Simulation summary

compound, space group, system, theory, remark, result
TiTaRu2, Fm-3m, -, PBE, doubtful, electronic density of states near the Fermi level (within about 0.2 eV) 0.854 states/eV per atom
CoAl, R-3m, -, WC, -, electronic density of states near the Fermi level (within about 0.2 eV) 0.924 states/eV per atom; mean Fermi velocity ⟨v_F⟩ 3.282 10⁵ m/s; degree of spin polarisation around E_F -40.43 %; max. atomic spin moment m_s 0.701 μ_B
WGeSi, Cm, +2% uniaxial strain along [010], rSCAN, -, electronic density of states near the Fermi level (within about 0.2 eV) 0.106 states/eV per atom
Pb2NbSnO6, P4/mmm, -, TPSS, -, electronic density of states near the Fermi level (within about 0.2 eV) 0.326 states/eV per atom